Q: What does r2SCAN meta-GGA give for Y₂Ni₃ZnSi₄ [P4̄m2]?
A: The ρλ figure of merit along the worst transport axis is 32.0 ×10⁻¹⁶ Ω m².

Q: What does r2SCAN+rVV10 give for BaZrAs₂ [R3m]?
A: The imaginary part of the dielectric constant due to interband transitions at 3 eV is 8.9 and the imaginary part of the dielectric constant due to interband transitions at 5 eV is 10.